Simulation summary

* trigonal NaAlP₂S₆ (space group No. 163): r²SCAN G 14 GPa, elastic modulus 34 GPa
* orthorhombic copper magnesium indium sulfide (Cu₂MgIn₂S₅) (space group No. 20): r²SCAN G 25 GPa, elastic modulus 68 GPa
* Gd3CdAlS7 (space group P63): r²SCAN G 33 GPa, elastic modulus 85 GPa
* zinc-blende HgTe: GGA-PBEsol G 14 GPa, elastic modulus 38 GPa; vs measured: shear modulus = 14.6 GPa (290 K, Hill average from single-crystal stiffnesses), Young's modulus = 39.4 GPa (290 K, Hill average from single-crystal stiffnesses)
* trigonal barium magnesium antimonide (BaMg₂Sb₂) (space group No. 164): r2SCAN+U G 27 GPa, elastic modulus 67 GPa
* Tm10In3Sb3 (space group P-62m): r2SCAN+rVV10 G 49 GPa, elastic modulus 121 GPa
* Bi2CuO4 (space group P4/ncc): r2SCAN+U G 28 GPa, elastic modulus 72 GPa
* monoclinic sodium tin sulfide (Na₃Sn₄S₈) (space group No. 12): r2SCAN+rVV10 G 22 GPa, elastic modulus 55 GPa
* monoclinic lutetium zirconium oxide (Lu₂ZrO₅) (space group No. 12): r²SCAN G 67 GPa, elastic modulus 177 GPa
* orthorhombic magnesium zinc selenide (MgZn₂Se₃) (space group No. 36): r²SCAN G 24 GPa, elastic modulus 63 GPa
* rhombohedral intermetallic Pt₂AuZn₄ (space group No. 166): r²SCAN G 36 GPa, elastic modulus 101 GPa
* rhombohedral Lu₆MoO₁₂: r²SCAN G 72 GPa, elastic modulus 189 GPa
* MgAlO(BO3) (space group Pnma): r²SCAN G 92 GPa, elastic modulus 235 GPa
* monoclinic ordered CuGaSe₀.₅S₁.₅ (space group No. 5): r²SCAN G 37 GPa, elastic modulus 97 GPa
* inverse perovskite Ti₃AlN: GGA-PBEsol G 52 GPa, elastic modulus 143 GPa
* thortveitite-type Cd2As2O7 (space group C2/m): r²SCAN G 36 GPa, elastic modulus 96 GPa
* hexagonal Laves phase HfCr₂: r²SCAN G 57 GPa, elastic modulus 147 GPa
* olivine Mg₂SiO₄: r2SCAN+rVV10 G 86 GPa, elastic modulus 212 GPa; vs measured: shear modulus = 81.3 GPa (olivine, 300 K), Young's modulus = 201 GPa (orthorhombic, polycrystal, 293 K)
* tetragonal Al₂SiS (space group No. 122): r²SCAN G 38 GPa, elastic modulus 98 GPa
* IrGeAs (space group Pmn21): r²SCAN G 112 GPa, elastic modulus 275 GPa
* orthorhombic calcium nickel silicide (Ca₃Ni₄Si₄) (space group No. 71): GGA-PBEsol G 46 GPa, elastic modulus 120 GPa
* BaGa2Se4 (space group Cccm): r2SCAN+rVV10 G 18 GPa, elastic modulus 46 GPa
* tetragonal scandium iron carbide (ScFeC₂) (space group No. 129): r²SCAN G 98 GPa, elastic modulus 249 GPa
* CdGe2As2 (space group R-3m): r2SCAN+rVV10 G 26 GPa, elastic modulus 69 GPa